SbTeI (Pnma): calculated and measured properties

Density: calculated: r2SCAN meta-GGA 5.53 g/cm³; HSE06+D3 6.38 g/cm³; r2SCAN+rVV10 5.86 g/cm³; optB86b-vdW 5.72 g/cm³; r2SCAN+D4 5.76 g/cm³; rev-vdW-DF2 5.88 g/cm³ | expt.: 5.96 g/cm³ (298 K, X-ray)